Computed values

At the PBEsol0 level, monoclinic Zn$_4$Si$_3$GeO$_{12}$ (Cm) (remark: doubtful: it includes the strain energy of another functional's geometry) shows a ΔE$_{mix}$ vs. Ibam ZnSiO$_3$ and Ibam ZnGeO$_3$ of 5.601 meV per atom.

At the PBEsol0 level, monoclinic Zn$_4$SiGe$_3$O$_{12}$ (Cm) (remark: doubtful: it includes the strain energy of another functional's geometry) shows a ΔE$_{mix}$ vs. Ibam ZnSiO$_3$ and Ibam ZnGeO$_3$ of 3.201 meV per atom.